DFT results

Calculations on Ga3AlO6 [Cm] with RPBE yield a formation energy of -1.98 eV/atom.